Calculated properties

Formula & Space group & System & Method & Result \\
\hline
BaSr$_3$O$_4$ & Amm2 & - & optPBE-vdW & ΔH$_f$ -2.79 eV per atom \\
half-Heusler MgNiSb & - & - & DFT (r2SCAN) & electronic DOS in a window of about ±0.4 eV centered on the Fermi energy 0.464 states/eV per atom \\
WMoS2Se2 & Pmc21 & sheet, 2 layers & DFT (LDA) & valence band maximum below the vacuum level 5.42 eV \\
BaYCuSe$_3$(010) surface & P2$_1$/m & d$_{slab}$ = 6.1 Å & hybrid DFT (HSE06) & γ$_{surf}$ 0.73 J/m^2 \\